Q: What does binary-encounter-Bethe (BEB) theory on G0W0 levels//ωB97X-D3(BJ) give for gaseous C3F8 (name: octafluoropropane) (remark: not checked against measurements)?
A: The electron ionization (EI) cross-section peak energy is 122 eV.